First-principles data

Experiment gives unstrained PbTiO3 (P4mm) a refractive index of 2.668 (ceramic, at 633 nm). Calculations on PbTiO3 (R3m) (fixed PbHfO3 cell) with DSH yield a threshold energy for strong absorption (10 per micrometer) of 5.046 eV, a reflectance R at λ = 589 nm of 16.26 %, a refractive index n (λ = 589 nm) of 2.352, an extinction coefficient at 589 nm of 0.000, a refractive index n (λ = 193 nm) of 3.114 and an extinction coefficient at 193 nm of 1.903.
With HSE06+D3(BJ), we obtain for Hf4O4TeS3 (I4mm) a threshold energy for strong absorption (10 per micrometer) of 3.242 eV, a reflectance R at λ = 589 nm of 24.49 %, a refractive index n (λ = 589 nm) of 2.959, an extinction coefficient at 589 nm of 0.035, a refractive index n (λ = 193 nm) of 2.502 and an extinction coefficient at 193 nm of 1.578.
Calculations on Pb2Sn2STe3 (P4mm) with r²SCAN yield a threshold energy for strong absorption (10 per micrometer) of 1.140 eV, a reflectance R at λ = 589 nm of 59.20 %, a refractive index n (λ = 589 nm) of 5.167, a refractive index n (λ = 193 nm) of 1.186 and an extinction coefficient at 193 nm of 1.564.
With GGA-PBEsol, we obtain for Ba2ZrGeO6 (P4/mmm) a threshold energy for strong absorption (10 per micrometer) of 4.149 eV, a reflectance R at λ = 589 nm of 16.03 %, a refractive index n (λ = 589 nm) of 2.336, an extinction coefficient at 589 nm of 0.000, a refractive index n (λ = 193 nm) of 2.123 and an extinction coefficient at 193 nm of 0.857.